Simulation summary

BaAu2GeSe4 in C2221 / HSE06 / calculated E_g: 1.30 eV
orthorhombic Bi₂SiO₅ in Cmc2₁ / r2SCANh / calculated E_g: 4.04 eV
tetragonal Mg₄In₂N in I4₁/amd / HSE06 / calculated E_g: 0.00 eV
monoclinic Na₅SiAs₃ in P2₁/c / HSE06 / calculated E_g: 1.56 eV
Nb6SiC3 in P21/m / r2SCAN / calculated E_g: 0.00 eV
orthorhombic MoIr₂ in Immm / r2SCAN / calculated E_g: 0.00 eV
monoclinic YGaTe₂ in P2₁/m / DD-RSH-CAM with spin-orbit coupling / calculated E_g: 1.14 eV
rhombohedral Sc₂SbI₂ in R3̄m / r2SCAN+D4 / calculated E_g: 0.00 eV